First-principles data

| crystal | symmetry | system | theory | remark | electron affinity χ [eV] |
|---|---|---|---|---|---|
| (11-20) Li2Nb2Se3S surface | P3m1 | 5.2-Å-thick slab | DFT-HSE06 | - | 4.26 |
| (0001) tristrontium diarsenide surface | P-3m1 | 6.7-Å-thick slab | DFT-PBEsol | - | 1.98 |
| K4AgCl5 | I4 | (100) surface, 9.5 Å film | r²SCAN+D4 | - | 1.78 |
| Sn3TeSe8 | R-3m | sheet, 1 layer | DFT-r2SCAN | - | 5.17 |
| (100) La2ReO5 surface | I4/m | 8.9-Å-thick slab | DFT-HSE06 | - | 1.59 |
| (010) NaLiTe surface | Pnma | 4.6-Å-thick slab | DFT-HSE06 | - | 2.01 |
| (001) rock-salt sodium hydride surface | - | 11.9-Å-thick slab | DFT-PBEsol | - | 0.86 |
| (001) VNbO4 surface | I41/a | 12.6-Å-thick slab | r²SCAN+D3(BJ)-ATM | - | 4.68 |
| (100) ScInN2 surface | Pmma | 11.3-Å-thick slab | HISS | - | 3.38 |
| Cu2CrSe4 | I-42m | free-standing 2D crystal, 3-layer | rVV10 | - | 4.94 |
| (110) La3AuS6 surface | P-1 | 10.7-Å-thick slab | HISS+SOC | doubtful: the cells may differ in a second way, such as a distortion that only some of them made, so their differences needn't come from the stated change | 4.25 |
| (10-10) Ga3As2Sb surface | P31m | 18.5-Å-thick slab | TASK | - | 3.55 |
| (101) SnGeSe4 surface | P-42c | 15.1-Å-thick slab | DFT-HSE06 | - | 4.57 |
| Fr2PoCl4Br2 | I4/mmm | (100) surface, 7.7 Å film | DFT-r2SCAN | - | 3.56 |
| As2O3 | C2 | sheet, 1 layer | r²SCAN+rVV10 | - | 1.75 |
| (110) full-Heusler Sr2AuBi surface | - | 13.9-Å-thick slab | mTASK | - | 1.42 |